Computed values

aqueous [Fe(NO3)2(H2O)3], pentagonal bipyramidal, quintet, ligand bound by 4 O; ligand, in any protonation state: nitrate by ωB97M-V/SMD//B3LYP-D4 with no outer waters -> intrinsic atomic orbital (IAO) charge of the Fe atom 1.42 e, mean q$_{IAO}$ per NO$_{3}$ ligand -0.85 e, mean q$_{IAO}$ per H₂O ligand 0.09 e, IAO charge on the most positive H 0.437 e, net spin population (α − β) on Fe 3.78
aqueous [Fe(C6H5N3)2(H2O)4]³⁺, octahedral, sextet, ligand bound by 2 ring N, protonated at ring N ×2; ligand, in any protonation state: benzotriazole by ωB97M-V/SMD//B3LYP-D4 with no outer waters -> intrinsic atomic orbital (IAO) charge of the Fe atom 1.96 e, mean intrinsic atomic orbital charge per benzotriazole ligand 0.22 e, mean q$_{IAO}$ per H₂O ligand 0.15 e, IAO charge on the most positive H 0.458 e, net spin population (α − β) on Fe 4.38